1. a-InGaZnO4 (cooled at 3 K/ps) with interstitial Cl, charge -1, as a chloride ion, with Cl bonded to Ga at 2.41 Å, Zn at 2.42 Å: r²SCAN (remark: a learned potential made the glass) highest harmonic vibrational frequency of the defect atoms (host fixed) 248 cm⁻¹, net Bader charge of that chlorine atom -0.69 e
2. substitutional chlorine impurity (Cl_O) in an amorphous oxide of In and Ga in the atomic ratio 2:1, charge +1, as a chloride ion, with Cl bonded to Ga at 2.31 Å, Ga at 2.63 Å, In at 2.66 Å, In at 2.79 Å: r²SCAN (remark: a learned potential made the glass) highest harmonic vibrational frequency of the defect atoms (host fixed) 256 cm⁻¹, net Bader charge of that chlorine atom -0.63 e